First-principles data

monoclinic Na3Mg2RuO6 in #12 | DFT (r2SCAN) | ∂E_g/∂p: -4.9 meV/GPa | theoretical dE_g/d ln V: 0.55 eV | theoretical volume deformation potential of the minimum direct band gap: 0.48 eV | logarithmic volume derivative of the magnetic moment: 0.05 | bulk modulus of elasticity: 111 GPa
tetragonal BaAc2ZnO5 in #140 | DFT (r2SCAN) | ∂E_g/∂p: -2.5 meV/GPa | theoretical dE_g/d ln V: 0.27 eV | theoretical volume deformation potential of the minimum direct band gap: -6.11 eV | bulk modulus of elasticity: 108 GPa
NiIr2F8 in C2/m | r2SCAN+U | ∂E_g/∂p: 3.0 meV/GPa | theoretical dE_g/d ln V: -0.32 eV | theoretical volume deformation potential of the minimum direct band gap: -0.70 eV | logarithmic volume derivative of the magnetic moment: 0.19 | bulk modulus of elasticity: 106 GPa
cubic Ag3Ge5P6 in #217 | DFT (r2SCAN) | ∂E_g/∂p: -17.6 meV/GPa | theoretical dE_g/d ln V: 1.30 eV | theoretical volume deformation potential of the minimum direct band gap: 1.57 eV | bulk modulus of elasticity: 73.5 GPa
Ga2Al2Sb2O9 in Pbam | DFT (r2SCAN) | ∂E_g/∂p: -23.8 meV/GPa | theoretical dE_g/d ln V: 2.83 eV | theoretical volume deformation potential of the minimum direct band gap: 2.70 eV | bulk modulus of elasticity: 119 GPa
orthorhombic NaAlI4 (sodium aluminum iodide) in #62 | r2SCAN+rVV10 | ∂E_g/∂p: -145 meV/GPa | theoretical dE_g/d ln V: 1.54 eV | theoretical volume deformation potential of the minimum direct band gap: 0.29 eV | bulk modulus of elasticity: 10.6 GPa
tetragonal Ba2ScHO3 in #107 | DFT (r2SCAN) | ∂E_g/∂p: -25.3 meV/GPa | theoretical dE_g/d ln V: 2.02 eV | theoretical volume deformation potential of the minimum direct band gap: 1.57 eV | bulk modulus of elasticity: 79.8 GPa
trigonal Sc2O2Se in #164 | DFT (r2SCAN) | ∂E_g/∂p: 10.0 meV/GPa | theoretical dE_g/d ln V: -1.38 eV | theoretical volume deformation potential of the minimum direct band gap: -1.93 eV | bulk modulus of elasticity: 137 GPa
Cs6Fe2O5 in C2/m | r2SCAN+U+rVV10 | ∂E_g/∂p: 120 meV/GPa | theoretical dE_g/d ln V: -3.93 eV | theoretical volume deformation potential of the minimum direct band gap: -3.92 eV | logarithmic volume derivative of the magnetic moment: 0.11 | bulk modulus of elasticity: 32.7 GPa
triclinic NiAsO2 in #1 | r2SCAN+U | ∂E_g/∂p: -23.7 meV/GPa | theoretical dE_g/d ln V: 1.82 eV | theoretical volume deformation potential of the minimum direct band gap: 1.84 eV | logarithmic volume derivative of the magnetic moment: 0.26 | bulk modulus of elasticity: 77.0 GPa
GaAlSe2 in I4/mcm | DFT (r2SCAN) | ∂E_g/∂p: -74.9 meV/GPa | theoretical dE_g/d ln V: 2.36 eV | theoretical volume deformation potential of the minimum direct band gap: 2.78 eV | bulk modulus of elasticity: 31.5 GPa
monoclinic CeMoBO6 in #14 | r2SCAN+U | ∂E_g/∂p: -92.0 meV/GPa | theoretical dE_g/d ln V: 8.09 eV | theoretical volume deformation potential of the minimum direct band gap: 8.04 eV | logarithmic volume derivative of the magnetic moment: 0.03 | bulk modulus of elasticity: 87.9 GPa
rhombohedral SrMn3(CO3)4 in #155 | r2SCAN+U | ∂E_g/∂p: -30.8 meV/GPa | theoretical dE_g/d ln V: 2.92 eV | theoretical volume deformation potential of the minimum direct band gap: 3.49 eV | logarithmic volume derivative of the magnetic moment: 0.04 | bulk modulus of elasticity: 94.8 GPa
monoclinic SnP7 in #14 | DFT (r2SCAN) | ∂E_g/∂p: -67.2 meV/GPa | theoretical dE_g/d ln V: 1.94 eV | theoretical volume deformation potential of the minimum direct band gap: 2.66 eV | bulk modulus of elasticity: 29.0 GPa
inverse spinel NFO in #74 | r2SCAN+U | ∂E_g/∂p: -8.3 meV/GPa | theoretical dE_g/d ln V: 1.64 eV | theoretical volume deformation potential of the minimum direct band gap: 0.75 eV | logarithmic volume derivative of the magnetic moment: 0.14 | bulk modulus of elasticity: 198 GPa; vs lab value: NiFe2O4 (spinel, Fd-3m): bulk modulus = 182 GPa
rhombohedral BiRhO3 in #161 | DFT (r2SCAN) | ∂E_g/∂p: 10.1 meV/GPa | theoretical dE_g/d ln V: -1.35 eV | theoretical volume deformation potential of the minimum direct band gap: -1.98 eV | bulk modulus of elasticity: 133 GPa